Calculated properties

Task: estimate the r²SCAN+rVV10 result for SrCaN (P21/m).
Answer: optical absorption per unit volume of a small spherical particle in water between 400 and 700 nm 11 μm²/μm³ and optical absorption per unit volume of a small spherical particle in water between 700 and 1350 nm 16 μm²/μm³

Task: estimate the DFT (r2SCAN) result for the iron gallium nitride Fe3GaN (R-3m).
Answer: optical absorption per unit volume of a small spherical particle in water between 400 and 700 nm 12 μm²/μm³ and optical absorption per unit volume of a small spherical particle in water between 700 and 1350 nm 5.5 μm²/μm³

Q: What does DFT (r2SCAN) give for MgCu2Ga intermetallic (Fm-3m)?
A: The optical absorption per unit volume of a small spherical particle in water between 400 and 700 nm is 9.4 μm²/μm³ and the optical absorption per unit volume of a small spherical particle in water between 700 and 1350 nm is 8.9 μm²/μm³.

Q: What does r²SCAN+rVV10 give for TaNi2Te2Se (P21/m)?
A: The optical absorption per unit volume of a small spherical particle in water between 400 and 700 nm is 12 μm²/μm³ and the optical absorption per unit volume of a small spherical particle in water between 700 and 1350 nm is 5.3 μm²/μm³.

Task: estimate the DFT (r2SCAN) result for the yttrium iridium gallium germanide Y2Ir4GaGe3 (P-4m2).
Answer: optical absorption per unit volume of a small spherical particle in water between 400 and 700 nm 17 μm²/μm³ and optical absorption per unit volume of a small spherical particle in water between 700 and 1350 nm 6.0 μm²/μm³

Q: What does DFT (r2SCAN) give for the calcium nickel rhodium boride CaNi2RhB (P4/mmm)?
A: The optical absorption per unit volume of a small spherical particle in water between 400 and 700 nm is 19 μm²/μm³ and the optical absorption per unit volume of a small spherical particle in water between 700 and 1350 nm is 3.1 μm²/μm³.

Q: What does DFT (r2SCAN) give for the thorium rhodium boride Th2RhB10 (Pbam)?
A: The optical absorption per unit volume of a small spherical particle in water between 400 and 700 nm is 16 μm²/μm³ and the optical absorption per unit volume of a small spherical particle in water between 700 and 1350 nm is 7.7 μm²/μm³.

Q: What does r²SCAN+rVV10 give for the nickel platinum telluride NiPtTe4 (P2/m)?
A: The optical absorption per unit volume of a small spherical particle in water between 400 and 700 nm is 17 μm²/μm³ and the optical absorption per unit volume of a small spherical particle in water between 700 and 1350 nm is 4.0 μm²/μm³.

Q: What does DFT (r2SCAN) give for NaAuGa3 intermetallic (I4mm)?
A: The optical absorption per unit volume of a small spherical particle in water between 400 and 700 nm is 17 μm²/μm³ and the optical absorption per unit volume of a small spherical particle in water between 700 and 1350 nm is 4.3 μm²/μm³.

Task: estimate the DFT (r2SCAN) result for CrRu3Ga2 intermetallic (P4/mmm).
Answer: optical absorption per unit volume of a small spherical particle in water between 400 and 700 nm 11 μm²/μm³ and optical absorption per unit volume of a small spherical particle in water between 700 and 1350 nm 4.7 μm²/μm³

Task: estimate the DFT (r2SCAN) result for Sr2PdAu intermetallic (P21/m).
Answer: optical absorption per unit volume of a small spherical particle in water between 400 and 700 nm 25 μm²/μm³ and optical absorption per unit volume of a small spherical particle in water between 700 and 1350 nm 9.4 μm²/μm³

Task: estimate the DFT (r2SCAN) result for the holmium bismuth oxide Ho2BiO2 (I4/mmm).
Answer: optical absorption per unit volume of a small spherical particle in water between 400 and 700 nm 28 μm²/μm³ and optical absorption per unit volume of a small spherical particle in water between 700 and 1350 nm 2.4 μm²/μm³

Task: estimate the DFT (r2SCAN) result for Ti4Fe5Zn (P4/mmm).
Answer: optical absorption per unit volume of a small spherical particle in water between 400 and 700 nm 13 μm²/μm³ and optical absorption per unit volume of a small spherical particle in water between 700 and 1350 nm 6.5 μm²/μm³

Task: estimate the DFT (r2SCAN) result for ZrPt3Al2 intermetallic (P63/mmc).
Answer: optical absorption per unit volume of a small spherical particle in water between 400 and 700 nm 13 μm²/μm³ and optical absorption per unit volume of a small spherical particle in water between 700 and 1350 nm 7.9 μm²/μm³

Task: estimate the DFT (r2SCAN) result for Tc3Ir intermetallic (P63/mmc).
Answer: optical absorption per unit volume of a small spherical particle in water between 400 and 700 nm 5.6 μm²/μm³ and optical absorption per unit volume of a small spherical particle in water between 700 and 1350 nm 3.7 μm²/μm³

Task: estimate the DFT (r2SCAN) result for the titanium antimonide TiSb2 (I4/mcm).
Answer: optical absorption per unit volume of a small spherical particle in water between 400 and 700 nm 7.7 μm²/μm³ and optical absorption per unit volume of a small spherical particle in water between 700 and 1350 nm 2.7 μm²/μm³

Task: estimate the DFT (r2SCAN) result for Sc4RuIr3 intermetallic (I4/mmm).
Answer: optical absorption per unit volume of a small spherical particle in water between 400 and 700 nm 20 μm²/μm³ and optical absorption per unit volume of a small spherical particle in water between 700 and 1350 nm 4.3 μm²/μm³

Q: What does DFT (r2SCAN) give for La4N3F (Cmmm)?
A: The optical absorption per unit volume of a small spherical particle in water between 400 and 700 nm is 14 μm²/μm³ and the optical absorption per unit volume of a small spherical particle in water between 700 and 1350 nm is 32 μm²/μm³.

Q: What does DFT (r2SCAN) give for LaZn2Al2 intermetallic (I4/mmm)?
A: The optical absorption per unit volume of a small spherical particle in water between 400 and 700 nm is 12 μm²/μm³ and the optical absorption per unit volume of a small spherical particle in water between 700 and 1350 nm is 4.9 μm²/μm³.

Q: What does DFT (r2SCAN) give for CaLa3Ir2 intermetallic (Ibam)?
A: The optical absorption per unit volume of a small spherical particle in water between 400 and 700 nm is 18 μm²/μm³ and the optical absorption per unit volume of a small spherical particle in water between 700 and 1350 nm is 7.1 μm²/μm³.

Q: What does r²SCAN+rVV10 give for Sb4Te3 (R-3m)?
A: The optical absorption per unit volume of a small spherical particle in water between 400 and 700 nm is 7.5 μm²/μm³ and the optical absorption per unit volume of a small spherical particle in water between 700 and 1350 nm is 1.9 μm²/μm³.

Task: estimate the DFT (r2SCAN) result for Y6Pd2Ag intermetallic (Immm).
Answer: optical absorption per unit volume of a small spherical particle in water between 400 and 700 nm 24 μm²/μm³ and optical absorption per unit volume of a small spherical particle in water between 700 and 1350 nm 5.3 μm²/μm³

Task: estimate the DFT (r2SCAN) result for BaIn2Sn2 (I4/mmm).
Answer: optical absorption per unit volume of a small spherical particle in water between 400 and 700 nm 13 μm²/μm³ and optical absorption per unit volume of a small spherical particle in water between 700 and 1350 nm 4.6 μm²/μm³

Q: What does DFT (r2SCAN) give for HfGa2 (Cmmm)?
A: The optical absorption per unit volume of a small spherical particle in water between 400 and 700 nm is 10 μm²/μm³ and the optical absorption per unit volume of a small spherical particle in water between 700 and 1350 nm is 4.5 μm²/μm³.

Q: What does DFT (r2SCAN) give for SrPd2Al2 (I4/mmm)?
A: The optical absorption per unit volume of a small spherical particle in water between 400 and 700 nm is 37 μm²/μm³ and the optical absorption per unit volume of a small spherical particle in water between 700 and 1350 nm is 2.4 μm²/μm³.

Q: What does DFT (r2SCAN) give for Y4NiPd3 intermetallic (Pm)?
A: The optical absorption per unit volume of a small spherical particle in water between 400 and 700 nm is 21 μm²/μm³ and the optical absorption per unit volume of a small spherical particle in water between 700 and 1350 nm is 6.2 μm²/μm³.

Q: What does DFT (r2SCAN) give for the ytterbium iridium germanide YbIrGe3 (I4mm)?
A: The optical absorption per unit volume of a small spherical particle in water between 400 and 700 nm is 15 μm²/μm³ and the optical absorption per unit volume of a small spherical particle in water between 700 and 1350 nm is 4.8 μm²/μm³.

Task: estimate the DFT (r2SCAN) result for PaNiBN (P4/nmm).
Answer: optical absorption per unit volume of a small spherical particle in water between 400 and 700 nm 16 μm²/μm³ and optical absorption per unit volume of a small spherical particle in water between 700 and 1350 nm 4.8 μm²/μm³

Task: estimate the DFT (r2SCAN) result for Ca2Pd5In intermetallic (I4/mmm).
Answer: optical absorption per unit volume of a small spherical particle in water between 400 and 700 nm 17 μm²/μm³ and optical absorption per unit volume of a small spherical particle in water between 700 and 1350 nm 4.3 μm²/μm³

Task: estimate the DFT (r2SCAN) result for Y6CN2S3 (C2/m).
Answer: optical absorption per unit volume of a small spherical particle in water between 400 and 700 nm 11 μm²/μm³ and optical absorption per unit volume of a small spherical particle in water between 700 and 1350 nm 25 μm²/μm³

Task: estimate the DFT (r2SCAN) result for Ca2Pd6SiP (Pmmn).
Answer: optical absorption per unit volume of a small spherical particle in water between 400 and 700 nm 20 μm²/μm³ and optical absorption per unit volume of a small spherical particle in water between 700 and 1350 nm 8.0 μm²/μm³

Q: What does DFT (r2SCAN) give for the strontium palladium zinc germanide SrPdZnGe2 (I-4m2)?
A: The optical absorption per unit volume of a small spherical particle in water between 400 and 700 nm is 14 μm²/μm³ and the optical absorption per unit volume of a small spherical particle in water between 700 and 1350 nm is 11 μm²/μm³.